DFT results

PET-MAD-S 1.6+D3(BJ) (machine-learned potential) predicts that SiH (P-3m1) (-2% biaxial strain in the (0001) plane) has a lowest optical phonon at the zone centre (negative if imaginary) of 408.7 cm⁻¹.
r2SCAN gives CuPt-ordered Ga0.5Al0.5As (R3m) (at 1.5 GPa) a lowest optical phonon at the zone centre (negative if imaginary) of 65.94 cm⁻¹.
r2SCAN predicts that PdHf2 (Fm-3m) has a lowest optical phonon at the zone centre (negative if imaginary) of 135.2 cm⁻¹.
PBE predicts that B3 AgBr (+1.5% biaxial strain in the (001) plane) has a lowest optical phonon at the zone centre (negative if imaginary) of 91.13 cm⁻¹.
PET-OMat-S (machine-learned potential) gives SnWO5 (Pm) a lowest optical phonon at the zone centre (negative if imaginary) of 51.43 cm⁻¹.
PBEsol predicts that InGa2As2Sb (I-4m2) has a lowest optical phonon at the zone centre (negative if imaginary) of 52.31 cm⁻¹.
MACE-MPA-0 (machine-learned potential) gives SiC (R3m) a lowest optical phonon at the zone centre (negative if imaginary) of 116.8 cm⁻¹.
PBEsol predicts that MgPd2In (Fm-3m) has a lowest optical phonon at the zone centre (negative if imaginary) of 111.5 cm⁻¹.
MACE-MPA-0 (machine-learned potential) gives In2Sc4GaN7 (Imm2) a lowest optical phonon at the zone centre (negative if imaginary) of -108.9 cm⁻¹.
MACE-MPA-0 (machine-learned potential) gives Sr2ZrOsO6 (P4/mmm) a lowest optical phonon at the zone centre (negative if imaginary) of -55.01 cm⁻¹.
PET-MAD-S 1.6 (machine-learned potential) predicts that La2F3Br3 (P-6) has a lowest optical phonon at the zone centre (negative if imaginary) of 65.62 cm⁻¹.
PET-OMAD-S (machine-learned potential) predicts that ordered Cd0.8Hg0.2S (P3m1) has a lowest optical phonon at the zone centre (negative if imaginary) of 14.67 cm⁻¹.
PET-OMat-S (machine-learned potential) predicts that Ge3Si (P-4m2) (+1.5% shear strain between [100] and [001]) has a lowest optical phonon at the zone centre (negative if imaginary) of 87.81 cm⁻¹.
r2SCAN predicts that BaPd2Sb2 (P4/mmm) (+2% biaxial strain in the (001) plane, other dimensions held) has a lowest optical phonon at the zone centre (negative if imaginary) of 41.99 cm⁻¹.
PBE gives Li2SnMoO6 (R3) a lowest optical phonon at the zone centre (negative if imaginary) of 149.7 cm⁻¹, a mean electronic relative permittivity of 5.830, a long-wavelength refractive index (mean over directions) of 2.414 and a birefringence (extraordinary less ordinary index) of 0.068.
SevenNet-0 (machine-learned potential) predicts that LiNi6In3Sb3 (P-6m2) has a lowest optical phonon at the zone centre (negative if imaginary) of -72.42 cm⁻¹.